r2SCAN run on B2 ruthenium monoaluminide (Pm-3m), substitutional Re on the Al site (remark: not checked against measurements) finished: isotropic elastic dipole (positive for lattice expansion) = 3.4 eV
r²SCAN-D4//PBE0-D3(BJ) run on the gas-phase reaction MoF5(OtBu) → MoF5 + OtBu (remark: not checked against measurements) finished: enthalpy of bond dissociation at 298 K = 304.8 kJ/mol
transition-state theory on rev-vdW-DF2//r²SCAN+rVV10 run on amorphous HfO2 with 6.7 OH per nm², reaction WCl5 → WCl4* + Cl*, 1.19 nm² cell, gas at 10 Pa (remark: this method missed its lab check on sticking probabilities; a higher saddle may lie on the way; includes a rearrangement of the surface; one patch of a glass that a learned potential made; other bonds change too; the product can fall back, so it assumes a further step that takes 1 s) finished: log10 of net reaction events per site per second at 150 °C, disregarding competing reactions = 4.1, log10 of net reaction events per site per second at 250 °C, disregarding competing reactions = 3.9, log10 of net reaction events per site per second at 350 °C, disregarding competing reactions = 3.6, log10 of net reaction events per site per second at 450 °C, disregarding competing reactions = 3.2
scalar-relativistic LDA run on isolated neutral Y–Lu diatomic system, lowest-lying state found, central collision (b = 0), energy in the centre-of-mass frame (remark: not checked against measurements) finished: distance of closest approach at 1000 eV = 0.689 Å, distance of closest approach at 3000 eV = 0.510 Å